crystal, space group, system, theory, remark, result
Mn2CoNi3Au2N, #42, -, optB88-vdW, -, density of states within about 0.4 eV of the Fermi energy 0.743 states/eV per atom; spin polarization ratio near the Fermi energy -16.04 %; maximum spin magnetic moment on a single atom 3.104 μB
intermetallic Sc3CoIn2 (110) surface, #123, slab thickness = 6.7 Å, HSE06, -, density of states within about 0.2 eV of the Fermi energy 0.504 states/eV per atom; spin polarization ratio near the Fermi energy 14.57 %; maximum spin magnetic moment on a single atom 1.853 μB
HfZrZn4, Immm, "(100) surface, 6.4 Å film", HISS, -, density of states within about 0.2 eV of the Fermi energy 0.705 states/eV per atom
Hf4SiC2, P21/m, "neutral Si vacancy, 28-atom cell", HSE06, -, density of states within about 0.4 eV of the Fermi energy 0.349 states/eV per atom
Al2S2Te, I41md, -, PET-OMAD-S+D3(BJ) (machine-learned potential), -, cell volume per atom 23.4 Å^3/atom
In3Al2P2As3 (100) surface, #44, slab thickness = 8.2 Å, PBEsol, -, calculated electronic band gap 1.06 eV
strontium palladium manganese germanide SrPdMnGe2, #119, -, PET-OMat-S (machine-learned potential), -, compression modulus 82 GPa
In7GaAs7Sb, Cm, "neutral In vacancy (site 4 of 5), 32-atom cell, from the pure elements", HSE06, doubtful: it includes the strain energy of another functional's geometry, E_form 3.96 eV
intermetallic Ag3Cu2InSn2, #6, -, r²SCAN, -, density of states within about 0.4 eV of the Fermi energy 0.306 states/eV per atom
intermetallic MgHfPd2, #194, "Cu substituting for Pd (Cu_Pd), 1/16 substitution", HSE06, -, substitution energy E_sub 1.32 eV
ordered Sn0.25Si0.25Ge0.5 (10-10) surface, #164, H-capped slab of thickness 3.6 Å, PBEsol, -, IP 4.76 eV
beryllium cadmium mercury telluride BeCdHgTe3, #8, "(010)-oriented surface, slab thickness = 10.9 Å", WC, -, IP 5.15 eV
intermetallic Ra2Sn, #225, -, SCAN+rVV10, -, mean Fermi velocity ⟨vF⟩ 1.774 10⁵ m/s
pyrite-type palladium pernitride, -, "Lu substituting for Pd (Lu_Pd), 1/8 substitution", WC, doubtful: it includes the strain energy of another functional's geometry, substitution energy E_sub -3.42 eV
CsRbK2Na4Se4, I4mm, -, HSE06, -, electron effective mass m* 0.26 m0
La6In2CO, #225, "Si substituting for C (Si_C), 1/4 substitution", r²SCAN, -, density of states within about 0.4 eV of the Fermi energy 0.527 states/eV per atom